First-principles data

formula	space group	system	functional	remark	result
Ru	#194	-	PBEsol + transition-state theory with r2SCAN vibrations	the same calculation in r2SCAN missed its lab check on diffusion in compounds, but not in pure metals	Arrhenius activation energy at 300 °C of the net-transport (not tracer) diffusivity of Ru (in the basal plane) 5.58 eV; log10 of the net-transport (not tracer) diffusivity of Ru in cm²/s at 100 °C (in the basal plane) -74.8; log10 of the net-transport (not tracer) diffusivity of Ru in cm²/s at 300 °C (in the basal plane) -48.5; log10 of the net-transport (not tracer) diffusivity of Ru in cm²/s at 400 °C (in the basal plane) -41.2
RuSi	Pm-3m	0.2 at.% excess Ru	PBEsol + transition-state theory with r2SCAN vibrations	the same calculation in r2SCAN missed its lab check on diffusion in compounds; a lower path may exist	Arrhenius activation energy at 300 °C of the net-transport (not tracer) diffusivity of Ru 4.31 eV; log10 of the net-transport (not tracer) diffusivity of Ru in cm²/s at 100 °C -57.2; log10 of the net-transport (not tracer) diffusivity of Ru in cm²/s at 300 °C -36.9; log10 of the net-transport (not tracer) diffusivity of Ru in cm²/s at 400 °C -31.3